Simulation summary

With r2SCAN, with independent particles, we obtain for orthorhombic Al<sub>4</sub>Zn<sub>2</sub>Sr (Cmmm) an extinction coefficient κ of the film at a wavelength of 248 nm of 2.72 and a film n at 248 nm of 0.48. With r2SCAN, with independent particles, we obtain for Y6MnTe2 (P-62m) an extinction coefficient κ of the film at a wavelength of 248 nm of 1.93 and a film n at 248 nm of 1.91. Calculations on hexagonal delafossite FeAgO<sub>2</sub> with r2SCAN+U with the gap of HSE06, with independent particles yield an extinction coefficient κ of the film at a wavelength of 248 nm of 1.60 and a film n at 248 nm of 2.99. With r2SCAN, with independent particles, we obtain for CaMn3Al9 (C2/m) an extinction coefficient κ of the film at a wavelength of 248 nm of 2.91 and a film n at 248 nm of 1.56.